Computed values

| Formula | Space group | System | Functional | Remark | Formation energy [eV] |
|---|---|---|---|---|---|
| CsVS2O8 | P-3 | neutral V-on-S antisite, 36-atom cell, from the pure elements | HSE06 | doubtful: it includes the strain energy of another functional's geometry | -2.0 |
| KMnCl3 | P-1 | neutral vacancy on the Cl sublattice (V_{Cl}) (site 1 of 3), 30-atom cell, μi = μi(pure element) | r2SCAN+rVV10 | doubtful: it includes the strain energy of another functional's geometry | 4.4 |
| Ti5O | C2/c | neutral Ti vacancy (site 1 of 3), 36-atom cell, Ti-rich | HSE06 | doubtful: it includes the strain energy of another functional's geometry | 2.9 |
| In2Ga2P3As | Pm | neutral P-on-As antisite (next to 1 Ga and 3 In), 32-atom cell, from the pure elements | PBEsol | - | -0.2 |
| SrBiAsO5 | P-1 | neutral vacancy on the Sr sublattice (V_{Sr}), 32-atom cell, μi = μi(pure element) | r2SCAN+D3(BJ) | doubtful: it includes the strain energy of another functional's geometry | 11.3 |
| Ag2Cu3 | P42/m | neutral vacancy on the Ag sublattice (V_{Ag}), 30-site supercell, μ_Ag at the Ag-rich limit | r²SCAN | - | 0.9 |
| Pd3Ag2Al | C2/m | neutral vacancy on the Ag sublattice (V_{Ag}) (site 3 of 3), 36-atom cell, μi = μi(pure element) | PET-MAD-S 1.6 (machine-learned potential) | - | 1.3 |
| NaC2O2 | P21/c | neutral vacancy on the O sublattice (V_{O}) (3-fold site), 40-atom cell, μi = μi(pure element) | HSE06 | doubtful: it includes the strain energy of another functional's geometry | 4.3 |
| GeSe | Cm | neutral Cu interstitial defect (Cu_{i}), 30-site supercell, μ_Ge at the Ge-rich limit | SevenNet-0 (machine-learned potential) | - | 0.0 |
| Y3Pt2AgIn3 | P31m | neutral native In interstitial (In_{i}), 27-atom cell, μi = μi(pure element) | r²SCAN | - | 2.6 |
| Pd5SnTe2 | - | neutral vacancy on the Pd sublattice (V_{Pd}) (10-fold site) in a sheet, 32-atom cell, μi = μi(pure element) | HSE06 | doubtful: it includes the strain energy of another functional's geometry | 1.6 |
| CaZrCu2 | P4/mmm | neutral Cu-on-Zr antisite defect (Cu_{Zr}), 32-atom cell, μi = μi(pure element) | PET-MAD-S 1.6 (machine-learned potential) | - | 1.1 |
| Cd4Hg2Se5Te | P3m1 | neutral H interstitial defect (H_{i}), 48-atom cell, μi = μi(pure element) | LDA | doubtful: it includes the strain energy of another functional's geometry | 0.8 |
| V2CrMn | Fm-3m | neutral V-on-Cr antisite, 32-atom cell, from the pure elements | SevenNet-l3i5 (machine-learned potential) | - | 0.4 |
| Ca2HfPt7P3 | I-4m2 | neutral P-on-Pt antisite (site 1 of 4), 26-atom cell, from the pure elements | HSE06 | doubtful: it includes the strain energy of another functional's geometry | 2.6 |
| InAl3As2Sb2 | R3m | neutral Sb-on-Al antisite defect (Sb_{Al}) (next to 1 As and 3 Sb), 32-atom cell, μi = μi(pure element) | MACE-MPA-0 (machine-learned potential) | - | 1.5 |